Simulation summary

F4NaTi (Pbcn, orthorhombic) / r2SCAN+U / mean on-site force constant Φ_ii of Na 60 N/m / mean on-site force constant Φ_ii of Ti 364 N/m / mean on-site force constant Φ_ii of F 118 N/m
S8V5 (C2/m, monoclinic) / r2SCAN / mean on-site force constant Φ_ii of V 170 N/m / mean on-site force constant Φ_ii of S 151 N/m
Rb4HgBi2 (R-3m) / r2SCAN+rVV10 / mean on-site force constant Φ_ii of Rb 19 N/m / mean on-site force constant Φ_ii of Hg 80 N/m / mean on-site force constant Φ_ii of Bi 61 N/m
RbNaO (P4/nmm) / r2SCAN / mean on-site force constant Φ_ii of Rb 43 N/m / mean on-site force constant Φ_ii of Na 68 N/m / mean on-site force constant Φ_ii of O 65 N/m